orthorhombic Ta$_2$MoO$_8$ (Cmm2), under an applied pressure of 15 GPa by optB88-vdW => harmonic average of the effective mass of holes over crystal directions 2.194 m_0
orthorhombic Ba$_2$SnTeS$_6$ (Pmn2$_1$) by DFT-PBEsol => harmonic average of the effective mass of holes over crystal directions 0.854 m_0
LiNbO3-type MgTiO3 (R3c) by AM05 => harmonic average of the effective mass of holes over crystal directions 1.913 m_0
orthorhombic Ba$_2$GeO$_4$ (Ama2) by DFT (LDA) (remark: doubtful) => harmonic average of the effective mass of holes over crystal directions 2.447 m_0
monoclinic Zn$_2$Ti$_2$SnO$_8$ (C2/m) by DFT-r2SCAN (remark: doubtful) => harmonic average of the effective mass of holes over crystal directions 1.709 m_0
triclinic CuFeBr$_2$I$_2$ (P1), (010) in-plane biaxial strain of +2%, no out-of-plane cell relaxation by DFT-r2SCAN (remark: doubtful) => harmonic average of the effective mass of holes over crystal directions 1.987 m_0
orthorhombic Al$_3$N$_2$P (Cmc2$_1$), at the lattice parameters of Ga$_3$N$_2$P by SCAN+rVV10 (remark: doubtful) => harmonic average of the effective mass of holes over crystal directions 2.224 m_0
rhombohedral Cs$_2$Rb$_2$KCuAs$_2$ (R-3m) by DFT-PBEsol => harmonic average of the effective mass of holes over crystal directions 1.338 m_0